Computed values

* Mg2Hg2S3Se (R3m): HISS theoretical smallest direct gap 1.509 eV
* BaAl2Ge2O8 (P-3): SCAN theoretical smallest direct gap 4.782 eV
* GeS2 (germanium disulfide) (I-42d): DD-r2SCANH theoretical smallest direct gap 4.312 eV
* AuTlBr4 (gold thallium bromide) (C2/m), -2.25% biaxial strain in the (010) plane, other dimensions held: CAM-B3LYP theoretical smallest direct gap 4.165 eV
* MgBeGe2P4 (I-4), -1.2% biaxial strain in the (001) plane: HSE theoretical smallest direct gap 2.033 eV, energy relative to the unstrained cell 2.359 meV/atom, mean in-plane stress, positive in tension -1.612 GPa
* ScZn2SbO6 (R3): DD-RSH-CAM theoretical smallest direct gap 5.967 eV
* ordered Cd0.8Mg0.2S0.8Se0.2 (R3m), +0.8% biaxial strain in the (11-20) plane: HSE theoretical smallest direct gap 1.768 eV
* SrZrN2 (strontium zirconium nitride) (R-3m), +3.6% biaxial strain in the (0001) plane: HSE theoretical smallest direct gap 1.713 eV, energy relative to the unstrained cell 42.43 meV/atom, mean in-plane stress, positive in tension 12.43 GPa
* Mg5ZnO6 (magnesium zinc oxide) (P-6m2), +2% biaxial strain in the (11-20) plane: HSE theoretical smallest direct gap 4.433 eV
* CaAs2O6 (P-31m): HSE theoretical smallest direct gap 5.960 eV
* zincblende beryllium sulfide, +2% biaxial strain in the (111) plane, other dimensions held: r²SCAN theoretical smallest direct gap 6.005 eV
* ZrGe2O6 (P-31m): OFR2 theoretical smallest direct gap 3.806 eV